Calculations on an In atom (bonded to 5 O; to 6 O without the defect; 2.54 Å from the defect) at an O vacancy (charge +2; the missing O was bonded to 4 In; nearest metals In at 2.3 Å, In at 2.5 Å, In at 2.5 Å, In at 2.6 Å and In at 3.1 Å) in In2O3 (amorphous) with DFT (r2SCAN) (remark: such values missed their lab check, which had only other elements; a learned potential made the glass) yield a ¹¹⁵In quadrupole coupling C_Q (eQV_zz/h) of 211 MHz and an electric field gradient asymmetry parameter of 0.31.